{"formula": "MnCuBi2Se5", "sg": "Cmc21", "xc": "r2SCAN+rVV10", "V/N [Å³ per atom]": 23.8}
{"formula": "MgNbIr2", "sg": "P4/mmm", "xc": "r²SCAN", "width of the hyperbolic frequency range [eV]": 0.00, "interband ε_2 averaged over 800–2500 nm": 18}
{"formula": "Ni7Er3B2", "sg": "P63/mmc", "xc": "r²SCAN", "formation energy from the elements [eV atom⁻¹]": -0.55}
{"formula": "Zn2AuAg8", "sg": "C2/m", "xc": "r²SCAN", "interband ε_2 averaged over 800–2500 nm": 22}
{"formula": "CdCu2SiTe2Se2", "sg": "Fmm2", "xc": "r2SCAN+rVV10", "shear modulus μ [GPa]": 24.0, "Young's modulus [GPa]": 63.9, "Poisson ratio": 0.33, "density [g cm⁻³]": 5.71, "bulk modulus of elasticity [GPa]": 62.1, "Ranganathan–Ostoja-Starzewski anisotropy index": 0.87}
{"formula": "SnAs3Te6", "sg": "P21/m", "xc": "r2SCAN+rVV10", "shortest As–Te distance [angstrom]": 2.63, "shortest Sn–Te distance [angstrom]": 2.94}
{"formula": "IrPtRbO6", "sg": "P312", "xc": "r²SCAN", "shortest Ir–O distance [angstrom]": 1.92, "shortest Pt–O distance [angstrom]": 1.97, "shortest Rb–O distance [angstrom]": 2.89}
{"formula": "YRhPtIn", "sg": "F-43m", "xc": "r²SCAN", "Bader partial charge averaged over Y sites [e]": 1.72, "Bader partial charge averaged over Rh sites [e]": -0.88, "Bader partial charge averaged over Pt sites [e]": -1.36, "Bader partial charge averaged over In sites [e]": 0.52}